1. a-InGaZnO<sub>4</sub> (cooling rate 270 K/ps), In atom (bonded to 4 O; to 5 O without the defect; 2.70 Å from the defect) at an O vacancy holding one H (charge +1; as H on metal; the missing O was bonded to 1 In, 1 Ga and 2 Zn; nearest metals Ga at 1.9 Å, Zn at 2.4 Å, Zn at 2.5 Å, In at 2.8 Å and Ga at 3.3 Å): LAK on r2SCAN geometries (remark: such values missed their lab check, which had only other elements; a learned potential made the glass) quadrupole coupling C_Q of ¹¹⁵In -470 MHz